Computed values

CoSn (P63/mmc); optB88-vdW; total density of states (TDOS) at E_F: 0.789 states/eV per atom; average band velocity magnitude at E_F: 4.459 10⁵ m/s; spin polarization ratio near the Fermi energy: -35.87 %; highest spin moment of any atom: 0.814 μ_B
orthorhombic YGa2N3 (No. 71); DFT (PBE); electron band mass: 0.09 m_0